* single Y adatom, θ-TaN(0001) with full NH coverage in place of the next N: rev-vdW-DF2 (remark: the same calculation in r2SCAN+rVV10 missed its lab check on barriers; it has partly or wholly broken a bond of the surface; an idealized termination) minimum activation energy for surface diffusion by hopping 1.393 eV
* a single Cu adatom on Ta(110) with Bi in a quarter of its top layer: PBEsol (remark: not checked against measurements; the adatom is metastable, as it's lower once it enters or rearranges the surface; probably depends on the cell's size; the added element's arrangement is assumed) minimum activation energy for surface diffusion by hopping 0.827 eV
* Cr_1 on Pt(111): RPBE (remark: the same calculation in r2SCAN+rVV10 missed its lab check on barriers) minimum activation energy for surface diffusion by hopping 0.133 eV
* one Sb atom adsorbed on Si(111) with each topmost Si atom capped by a single H: PBEsol (remark: the same calculation in r2SCAN+rVV10 missed its lab check on barriers; it has partly or wholly broken a bond of the surface) minimum activation energy for surface diffusion by hopping 1.190 eV